Simulation summary

formula & theory & remark & energy of substitutional O relative to the lowest-energy O configuration there [eV] & excess energy of O on an interstitial site over the most favorable O configuration there [eV] \\
\hline
O diffusion along the (11-22)[1-100] symmetric tilt grain boundary in hcp Ru & RPBE & the same calculation in r2SCAN missed its lab check & 0.31 & 0.00 \\
O diffusion along the Σ3 (111)[1-10] symmetric tilt grain boundary in fcc Al & DFT-PBEsol & the same calculation in r2SCAN missed its lab check & 0.72 & 0.00 \\
O diffusion along the Σ3(111)[1$\bar{1}$0] symmetric tilt GB in fcc Cu & RPBE & the same calculation in r2SCAN missed its lab check & 0.27 & 0.00 \\
O diffusion along the Σ9 (114)[1-10] symmetric tilt grain boundary in fcc Rh & RPBE & the same calculation in r2SCAN missed its lab check & 0.69 & 0.00 \\
O diffusion along the Σ13 (510)[001] symmetric tilt grain boundary in bcc Mo & RPBE & the same calculation in r2SCAN missed its lab check & 0.98 & 0.00 \\